## monoclinic Sc$_{5}$PTe$_{5}$ (space group No. 12)
r2SCAN+rVV10 results
unscreened free-electron (Drude) plasma energy: 2.96 eV
unscreened plasma energy (minimum over polarisation directions): 2.54 eV
lowest plasmon frequency: 16.78 eV
solar absorptance α$_{s}$ (opaque): 65 %
daylight transmission at 10 nm thickness: 42 %
spectral width of the indefinite-permittivity range: 0.04 eV

## hexagonal Ba$_{2}$Ag$_{6}$Ga$_{3}$ (space group No. 189)
r²SCAN results
unscreened free-electron (Drude) plasma energy: 3.69 eV
lowest plasmon frequency: 7.99 eV
negative of the ratio of the real to the imaginary part of the permittivity at 633 nm: 0.55
solar absorptance α$_{s}$ (opaque): 35 %
daylight transmission at 10 nm thickness: 29 %
spectral width of the indefinite-permittivity range: 0.00 eV